Simulation summary

| Compound | Symmetry | Theory | Excess enthalpy over a mechanical mixture of Fm-3m Fe3Co and Fm-3m Fe3Ni [meV per atom] |
|---|---|---|---|
| Fe6CoNi | P4/mmm | MACE-MPA-0 (machine-learned potential) | 3.519 |